Calculations on Co3Pt [Pmmm] with r2SCAN yield a sizes of spin moments (with spin-orbit coupling, Pt) of 0.36 μB and a net spin moment (with spin-orbit coupling) of 6.21 μB per formula unit.
With r²SCAN+U, we obtain for RaMn(PO₄)F₂ [P2₁/c] a sizes of spin moments (with spin-orbit coupling, Mn) of 3.34 μB.
Calculations on Fe₂NiPt₃ [Cmmm] with r2SCAN yield a sizes of spin moments (with spin-orbit coupling, Fe) of 3.40 μB, a sizes of spin moments (with spin-orbit coupling, Ni) of 0.93 μB, a sizes of spin moments (with spin-orbit coupling, Pt) of 0.43 μB and a net spin moment (with spin-orbit coupling) of 8.75 μB per formula unit.
With r2SCAN, we obtain for CsOs(PO₄)₂ [P3̄] a sizes of spin moments (with spin-orbit coupling, Os) of 1.28 μB.
With r2SCAN, we obtain for Ni13Pt2 [P-1] a sizes of spin moments (with spin-orbit coupling, Pt) of 0.35 μB and a net spin moment (with spin-orbit coupling) of 10.36 μB per formula unit.
With r2SCAN, we obtain for RbNpNbO6 [Imma] a sizes of spin moments (with spin-orbit coupling, Np) of 0.94 μB.
Calculations on AgCoI4 [I-4] with r²SCAN+U+rVV10 yield a sizes of spin moments (with spin-orbit coupling, Co) of 2.52 μB and a net spin moment (with spin-orbit coupling) of 2.41 μB per formula unit.
Calculations on LiCuNpO4 [Imma] with r2SCAN yield a sizes of spin moments (with spin-orbit coupling, Np) of 0.89 μB and a net spin moment (with spin-orbit coupling) of 0.95 μB per formula unit.
Calculations on Tl₃MnBr₆ [P1̄] with r²SCAN+U+rVV10 yield a sizes of spin moments (with spin-orbit coupling, Mn) of 4.45 μB.
With r²SCAN+rVV10, we obtain for AgMn₂SnSe₄ [I4̄2m] a sizes of spin moments (with spin-orbit coupling, Mn) of 4.24 μB and a net spin moment (with spin-orbit coupling) of 9.02 μB per formula unit.
Calculations on RbPuGe₂Cl₈ [P1̄] with r²SCAN+rVV10 yield a sizes of spin moments (with spin-orbit coupling, Pu) of 4.52 μB and a net spin moment (with spin-orbit coupling) of 4.85 μB per formula unit.
Calculations on Fr2NbF6 [C2/m] with r2SCAN yield a sizes of spin moments (with spin-orbit coupling, Nb) of 0.47 μB and a net spin moment (with spin-orbit coupling) of 1.00 μB per formula unit.
With r2SCAN, we obtain for LaCmV2O8 [I-4m2] a sizes of spin moments (with spin-orbit coupling, Cm) of 6.30 μB and a net spin moment (with spin-orbit coupling) of 6.83 μB per formula unit.
With r2SCAN, we obtain for Rb₂NaPbF₆ [I4/m] a sizes of spin moments (with spin-orbit coupling, Pb) of 0.17 μB.
Calculations on Rb₂Pu₃O₈(SeO₃)₂ [P1̄] with r²SCAN+U yield a sizes of spin moments (with spin-orbit coupling, Pu) of 1.55 μB and a net spin moment (with spin-orbit coupling) of 5.61 μB per formula unit.
With r2SCAN, we obtain for SrNiUSe₃ [Cmcm] a sizes of spin moments (with spin-orbit coupling, Ni) of 0.38 μB, a sizes of spin moments (with spin-orbit coupling, U) of 2.07 μB and a net spin moment (with spin-orbit coupling) of 1.91 μB per formula unit.
Calculations on KNp(AsO₄)₂ [C2/m] with r²SCAN+U yield a sizes of spin moments (with spin-orbit coupling, Np) of 1.67 μB and a net spin moment (with spin-orbit coupling) of 1.87 μB per formula unit.
Calculations on Ta6Fe5Co [Immm] with r2SCAN yield a sizes of spin moments (with spin-orbit coupling, Ta) of 0.22 μB, a sizes of spin moments (with spin-orbit coupling, Fe) of 1.61 μB, a sizes of spin moments (with spin-orbit coupling, Co) of 1.54 μB and a net spin moment (with spin-orbit coupling) of 6.80 μB per formula unit.
Calculations on Al₆Am₄PoO₁₂ [I4̄3m] with r2SCAN yield a sizes of spin moments (with spin-orbit coupling, Am) of 6.01 μB and a net spin moment (with spin-orbit coupling) of 27.42 μB per formula unit.
Calculations on TiAuIn₂ [P4/mmm] with r2SCAN yield a sizes of spin moments (with spin-orbit coupling, Ti) of 0.82 μB.
Calculations on MnIr6Al5 [Cmmm] with r2SCAN yield a sizes of spin moments (with spin-orbit coupling, Mn) of 3.87 μB, a sizes of spin moments (with spin-orbit coupling, Ir) of 0.12 μB and a net spin moment (with spin-orbit coupling) of 4.62 μB per formula unit.
With r2SCAN, we obtain for KNpGeO5 [C2/c] a sizes of spin moments (with spin-orbit coupling, Np) of 1.67 μB.
Calculations on CeIrH3 [Cmcm] with r2SCAN yield a sizes of spin moments (with spin-orbit coupling, Ce) of 0.85 μB and a net spin moment (with spin-orbit coupling) of 1.03 μB per formula unit.
Calculations on Y₃MnPt₁₂ [P4/mmm] with r2SCAN yield a sizes of spin moments (with spin-orbit coupling, Mn) of 4.17 μB.
With r²SCAN+U, we obtain for NpMoO₄(OH)₂ [P1̄] a sizes of spin moments (with spin-orbit coupling, Np) of 1.65 μB, a sizes of spin moments (with spin-orbit coupling, Mo) of 0.52 μB and a net spin moment (with spin-orbit coupling) of 2.91 μB per formula unit.
With r²SCAN+rVV10, we obtain for AmTc2O8 [P-3m1] a sizes of spin moments (with spin-orbit coupling, Am) of 5.37 μB, a sizes of spin moments (with spin-orbit coupling, Tc) of 0.19 μB and a net spin moment (with spin-orbit coupling) of 6.82 μB per formula unit.
With r2SCAN, we obtain for CoNi₂AuN [P4/mmm] a sizes of spin moments (with spin-orbit coupling, Co) of 1.76 μB, a sizes of spin moments (with spin-orbit coupling, Ni) of 0.23 μB and a net spin moment (with spin-orbit coupling) of 2.41 μB per formula unit.
Calculations on Ra₂Mn₃Bi₂O₂ [I4/mmm] with r2SCAN yield a sizes of spin moments (with spin-orbit coupling, Mn) of 4.20 μB.
Calculations on Ba₂Cu₂Te₄O₁₁Br₂ [P1̄] with r2SCAN yield a sizes of spin moments (with spin-orbit coupling, Cu) of 0.67 μB.
With r²SCAN+rVV10, we obtain for KTlPaCl₆ [P3̄1c] a sizes of spin moments (with spin-orbit coupling, Pa) of 0.86 μB and a net spin moment (with spin-orbit coupling) of 0.93 μB per formula unit.
Calculations on K₂LiNpSe₄ [P2/m] with r²SCAN+rVV10 yield a sizes of spin moments (with spin-orbit coupling, Np) of 2.40 μB and a sizes of spin moments (with spin-orbit coupling, Se) of 0.11 μB.
With r2SCAN, we obtain for Hf₂NiRu [P4/mmm] a sizes of spin moments (with spin-orbit coupling, Ni) of 0.50 μB.